DFT results

According to GGA-PBEsol, tetragonal C2 Nb1 Ti1 (P4/mmm) has a D_calc of 6.52 g/cm3, an energy relative to competing phases of 7 meV atom⁻¹ and a density of states at the Fermi level of 0.32 per eV per atom.